DFT results

A Pt-for-Ag substitution (site 1 of 3) in Ba2Ag4Zn3Ga (C222) (substituted fraction x = 1/12) was studied in DFT-r2SCAN, where its density of states within about 0.4 eV of the Fermi energy equals 0.470 states/eV per atom. Within HISS, Ti5Se4 (I4/m) is found to have a density of states within about 0.4 eV of the Fermi energy of 0.484 states/eV per atom. A P-for-Si substitution (next to 1 Si and 3 Sn) in Si2GeSn (R-3m) (substituted fraction x = 1/16) was studied in DFT (LDA), where its density of states within about 0.4 eV of the Fermi energy equals 0.186 states/eV per atom. Within DFT-PBEsol, Hf4SeS (Amm2) is found to have a density of states within about 0.4 eV of the Fermi energy of 0.456 states/eV per atom. Within DFT (LDA), the (0001) surface of Ni2Se3 (R-3c) (7.8 Å film) is found to have a density of states within about 0.4 eV of the Fermi energy of 0.715 states/eV per atom. S substituting for Te in Y6RhTe2 (P31m) (1 in 6) was studied in r²SCAN+SOC, where its density of states within about 0.4 eV of the Fermi energy equals 0.938 states/eV per atom. A Re-for-Al substitution in Nb2AlC MAX phase (substituted fraction x = 1/8) was studied in DFT-r2SCAN, where its density of states within about 0.4 eV of the Fermi energy equals 0.414 states/eV per atom. Within DFT-PBEsol, a Ti-for-Ni substitution in perovskite LaNiO3 (R-3c) (substituted fraction x = 1/8) is found to have a density of states within about 0.4 eV of the Fermi energy of 0.307 states/eV per atom, a spin polarization ratio near the Fermi energy of -2.08 %, a total spin moment per cell of 2.303 μ_B and a largest atomic spin magnetic moment of 0.430 μ_B. A neutral Ga vacancy in Sc6InGa (P4/mmm) (32-atom simulation cell) was studied in rMS-RPBEl (remark: doubtful: the average over energy may be far from the value at the Fermi level itself, and can even change the other way), where its density of states within about 0.4 eV of the Fermi energy equals 1.433 states/eV per atom. Within AM05, a neutral Sn antisite on the Au site (next to 3 Bi, 2 Cu and 3 Sn) in Au2Cu2Sn3Bi (P3m1) (32-atom simulation cell) is found to have a density of states within about 0.4 eV of the Fermi energy of 0.406 states/eV per atom. A neutral Pt-on-Pd antisite in MgTiPtPd (F-43m) (32-atom cell) was studied in r²SCAN+rVV10+SOC, where its density of states within about 0.4 eV of the Fermi energy equals 0.699 states/eV per atom. Within DFT-PBEsol, a Zn-for-Ga substitution in Mg4RhGa (I4/mcm) (substituted fraction x = 1/4) is found to have a density of states within about 0.4 eV of the Fermi energy of 0.395 states/eV per atom. Within DFT-PBEsol, a neutral Si vacancy (next to 3 Co and 1 Ni) in HfCoNiSi3 (R3m) (24-atom simulation cell) is found to have a density of states within about 0.4 eV of the Fermi energy of 0.524 states/eV per atom. A neutral W vacancy in NbWRuCo5 (Pmm2) (32-atom cell) was studied in DFT-PBEsol, where its density of states within about 0.4 eV of the Fermi energy equals 1.249 states/eV per atom. Within HISS, Cl substituting for C (site 1 of 2) in Ti5C4O (R-3m) (1 in 16) is found to have a density of states within about 0.4 eV of the Fermi energy of 0.200 states/eV per atom. A Si-for-Al substitution (next to 6 Al, 2 Cu and 4 W) in W2RuCuAl4 (Pmm2) (substituted fraction x = 1/16) was studied in r²SCAN+SOC, where its density of states within about 0.4 eV of the Fermi energy equals 0.450 states/eV per atom. Within DFT-HSE06, Nb substituting for Ti (site 1 of 5) in TiAl (P3m1) (1 in 20) is found to have a density of states within about 0.4 eV of the Fermi energy of 0.623 states/eV per atom. TaWO4 (Cm) was studied in rVV10 (remark: doubtful: the average over energy may be far from the value at the Fermi level itself, and can even change the other way), where its density of states within about 0.4 eV of the Fermi energy equals 0.419 states/eV per atom. A Hf-for-Ta substitution (site 2 of 2) in Ta3Ti2VC6 (P-1) (substituted fraction x = 1/6) was studied in DFT-r2SCAN, where its density of states within about 0.4 eV of the Fermi energy equals 0.336 states/eV per atom. TaNb2VN4 (P-6m2) was studied in DFT-HSE06 (remark: doubtful: the average over energy may be far from the value at the Fermi level itself, and can even change the other way), where its density of states within about 0.4 eV of the Fermi energy equals 0.057 states/eV per atom. Sc substituting for Ta in Ti2Ta2C3 (P-1) (1 in 8) was studied in r²SCAN+SOC, where its density of states within about 0.4 eV of the Fermi energy equals 0.308 states/eV per atom. A neutral Pd vacancy in Pd4Au3Al (I4/mmm) (32-atom simulation cell) was studied in r²SCAN+SOC, where its density of states within about 0.4 eV of the Fermi energy equals 0.304 states/eV per atom. La3Ni2IrZn3 (P-6) was studied in DFT-r2SCAN, where its density of states within about 0.4 eV of the Fermi energy equals 0.626 states/eV per atom and its excess enthalpy over a mechanical mixture of P-62m LaIrZn and P-62m LaNiZn equals -7.767 meV per atom. A neutral Al-on-Ge antisite in La2AlGe2 (P4/mbm) (30-atom cell) was studied in DFT-r2SCAN, where its density of states within about 0.4 eV of the Fermi energy equals 0.448 states/eV per atom.